Calculated properties

When SnGeSi6 (#111) is calculated with MACE-MPA-0 (machine-learned potential), the formation energy from the elements is 0.08 eV atom⁻¹.

We ran GGA-PBEsol on SrInCrO4 (#107) (remark: not the ground state) and found that its formation energy from the elements is -2.01 eV atom⁻¹.

We ran PET-OMAD-S (machine-learned potential) on YInGa2N4 (#8) and found that its formation energy from the elements is -0.45 eV atom⁻¹.

We ran GGA-PBEsol on MgCdS2 (R3m) and found that its formation energy from the elements is -1.01 eV atom⁻¹.

We ran LDA on an ultrathin sheet of SbVS4 and found that its formation energy from the elements is -0.57 eV atom⁻¹.

We ran GGA-PBE on BaSrZrRuO6 (#47) (remark: doubtful) and found that its formation energy from the elements is -2.52 eV atom⁻¹.

We ran r²SCAN on HfZrSi4 (#22) (remark: doubtful: it includes the strain energy of another functional's geometry) and found that its formation energy from the elements is -0.50 eV atom⁻¹.

We ran GGA-PBEsol on Sr4PdO6 (#167) (remark: doubtful: it includes the strain energy of another functional's geometry) and found that its formation energy from the elements is -2.30 eV atom⁻¹.

When Zn4Se3Te (#8) is calculated with SCAN (remark: doubtful: it includes the strain energy of another functional's geometry), the formation energy from the elements is -0.68 eV atom⁻¹.

We ran LAK on CoCuHg2 (#123) (remark: doubtful: it includes the strain energy of another functional's geometry) and found that its formation energy from the elements is 0.69 eV atom⁻¹.

We ran LAK on PbGe7 (#156) and found that its formation energy from the elements is 0.12 eV atom⁻¹.

We ran PW91 on Fe4SbP (#99) (remark: doubtful: it includes the strain energy of another functional's geometry) and found that its formation energy from the elements is -0.05 eV atom⁻¹.

We ran SevenNet-l3i5 (machine-learned potential) on NiCuAl4 (P4/mmm) and found that its formation energy from the elements is -0.26 eV atom⁻¹.

When Cd6SSe5 (#10) is calculated with SevenNet-l3i5 (machine-learned potential), the formation energy from the elements is -0.48 eV atom⁻¹.

We ran GGA-PBE on Rh3Se8 (#148) and found that its formation energy from the elements is -0.36 eV atom⁻¹.

We ran GGA-PBE on CaHg2ZrS4 (#7) (remark: doubtful: it includes the strain energy of another functional's geometry) and found that its formation energy from the elements is -1.01 eV atom⁻¹.

We ran r²SCAN on Ti2W2CN (#119) and found that its formation energy from the elements is -0.56 eV atom⁻¹.

When VSe (#194) is calculated with SCAN (remark: not the ground state; doubtful: it includes the strain energy of another functional's geometry), the formation energy from the elements is -0.89 eV atom⁻¹.

We ran rev-vdW-DF2 on WNbSSe3 (#156) and found that its formation energy from the elements is -0.80 eV atom⁻¹.

We ran MS2 on Li2MgPb (#225) and found that its formation energy from the elements is -0.27 eV atom⁻¹.

We ran LDA on Ti2PtCu (#99) and found that its formation energy from the elements is -0.50 eV atom⁻¹.

We ran LDA on NbTiO4 (#65) (remark: doubtful: it includes the strain energy of another functional's geometry) and found that its formation energy from the elements is -3.35 eV atom⁻¹.

We ran LDA on SnZnSeTe (#160) and found that its formation energy from the elements is -0.28 eV atom⁻¹.

We ran GGA-PBE on NbMo3S4Se4 (#156) (remark: doubtful: it includes the strain energy of another functional's geometry) and found that its formation energy from the elements is -0.79 eV atom⁻¹.